Simulation summary

A complex of carbon at a substitutional site and a hydrogen interstitial (C_Si–H_i) in diamond cubic silicon (charge 0, spin 1/2, about C3v symmetry, nucleus: Si with 4 Si at 2.34 to 2.36 Å, 3.55 Å from the atom with the most spin, mean of 3 alike) was studied in HSE06, where its ∫(ρ↑ − ρ↓) dV over the atom's Voronoi cell equals 0.032 electrons, its local s-channel spin population (PAW-sphere projection) equals 0.004 electrons, its p-orbital spin population in the atom's PAW sphere equals 0.007 electrons and its atomic d spin population ρ_d (PAW sphere) equals 0.002 electrons.